{"compound": "trigonal Zr-Ni-Zn-Al compound ZrNiZnAl", "space_group": "P-3m1, #164", "system": "cell parameters taken from ZrNiAuAl", "method": "DFT-PBEsol", "electronic DOS in a window of about ±0.2 eV centered on the Fermi energy [states/eV per atom]": 0.549}